hybrid DFT (HSE06) gives O6Pd2SeTe (Cm) a calculated Eg (direct) of 2.677 eV and a hole conductivity effective mass (directional harmonic mean) of 2.182 m0.
DFT (r2SCAN) gives Co5Ni3Pt2 (P3m1) (at 5 GPa) a DOS near EF (about ±0.2 eV) of 0.924 states/eV per atom, a spin polarisation of the electronic states near the Fermi level of -70.39 % and a largest atomic spin magnetic moment of 2.026 Bohr magnetons.
HSE06+D3 gives Al2Ga2In2SeTe5 (Cm) a calculated E_gap of 1.76 eV.
r2SCAN+rVV10 predicts that C28H22O2S4 (P21/c) (at 1.5 GPa) (remark: doubtful: the cell isn't fully relaxed) has a calculated Eg (direct) of 1.346 eV.
SCAN+rVV10 predicts that PtSn2Te8Ti (Cm) has a DOS near EF (about ±0.4 eV) of 0.417 states/eV per atom.
DFT (r2SCAN) predicts that CoNi2Sb8 (P-1) has an elastic Debye temperature θD of 245.7 K.
MACE-MPA-0 (machine-learned potential) predicts that AgIn3N2Se2 (P-4m2) has a formation energy of -0.10 eV/atom.
r2SCAN+D3(BJ) predicts that Au2H8Sn (P-1) (-0.8% uniaxial strain along [100]) has a longest Au–neighbour distance in the first coordination sphere of 2.008 angstrom and a mean lateral strain ε_lat of 0.159 %.
PET-OMat-S (machine-learned potential) predicts that Al4AsN2Sb (P3m1) (at 10 GPa) has a volume of 14.8 Å³/atom.
LAK predicts that CsSrH3 (Pm-3m) (on the lattice of CsCaH3) has a hole conductivity effective mass (directional harmonic mean) of 0.697 m0.
DFT (PBEsol) gives pyrochlore Bi2O7Sn2 (+2% biaxial strain in the (110) plane, other dimensions held) an electron effective mass m* of 0.38 m0.
hybrid DFT (HSE06) predicts that Cd3S2Te (Cm) (+4.5% biaxial strain in the (001) plane) has an a of 7.817 angstrom, a lattice constant b of 13.55 angstrom, a c of 7.296 angstrom, a density of 4.864 g/cm3, an average nearest-neighbor distance of 2.627 angstrom and a distance from sulfur to the closest atom in its first coordination shell of 2.558 angstrom.